Computed values

crystal & system & method & remark & initial-state energy relative to the isolated neutral dangling bond and gas-phase H$_2$S [eV] \\
\hline
a Si dangling bond (backed by one Ge, one O and one Si) near the interface of HfO2/SiO2 on Si0.75Ge0.25(001) strained to Si & 0.6 Å into the Si0.75Ge0.25 from interface 1, the upper (001) face of Si0.75Ge0.25 against SiO2, total charge 0, reaction: Si• + H2S → Si-SH + H & LC-ωPBE & one path at one site in one model; the released atom ends up bonded, not free; an end point may not be fully relaxed; not checked against measurements & 0.95 \\